Calculated properties

formula  space group  functional  result
RuZn<sub>3</sub>  No. 194  r²SCAN  logarithmic average phonon frequency ω<sub>log</sub> in r2SCAN 11.3 meV; London magnetic penetration depth of the defect-free crystal from r2SCAN 50 nm; intrinsic coherence length ξ<sub>0</sub> from r²SCAN 965 nm; λ × mean-squared phonon energy 90 meV²
GaAsP2O8  P1  r²SCAN  total magnetic moment per atom 0.00 μB/atom